| compound | symmetry | functional | local orbital moment on Fe for spin quantisation along the a axis [μB] |
|---|---|---|---|
| cubic La-Fe-Ga compound La2FeGa6 | No. 225 | r2SCAN+SOC | 0.076 |